{"formula": "barium strontium silicide (BaSrSi)", "sg": "Pnma", "xc": "DFT-PBEsol", "shear modulus (Hill average) [GPa]": 16.65, "Young's modulus (Hill average) [GPa]": 42.03, "Poisson's ratio (Hill average)": 0.263, "longitudinal speed of sound in a polycrystal [km/s]": 3.568, "transverse speed of sound in a polycrystal [km/s]": 2.025, "elastic Debye temperature [K]": 205.9}
{"formula": "LiSrCuF6", "sg": "P312", "xc": "WC", "remark": "doubtful", "hole mass (harmonic mean over directions) [m_e]": 5.016}
{"formula": "ordered Si0.5Sn0.5", "sg": "P-6m2", "case": "-0.8% biaxial strain in the (0001) plane", "xc": "DFT-r2SCAN", "volume [Å³/atom]": 26.8}
{"formula": "Sr6N2BiSb", "sg": "Fm-3m", "xc": "DFT-PBEsol", "shear modulus (Hill average) [GPa]": 40.61, "Young's modulus (Hill average) [GPa]": 95.48, "highest zone-centre vibration of the computed cell [cm⁻¹]": 385.3, "energy of mixing from Sr3NBi and Sr3NSb in the Pm-3m structure [meV/atom]": 0.597, "Poisson's ratio (Hill average)": 0.176, "longitudinal speed of sound in a polycrystal [km/s]": 4.395}
{"formula": "FeCoNi3", "sg": "Cm", "xc": "MEAM (force field)", "volume [Å³/atom]": 11.2}
{"formula": "MoAuSe4", "sg": "P2/m", "xc": "r²SCAN+rVV10", "formation energy [eV/atom]": -0.21}
{"formula": "TiCuAg", "sg": "I4mm", "xc": "HSE12s", "bulk modulus [GPa]": 107}
{"formula": "GaAlNAs", "sg": "P3m1", "xc": "DFT-PBEsol", "resistivity at 300 K [μΩ cm]": 41.1}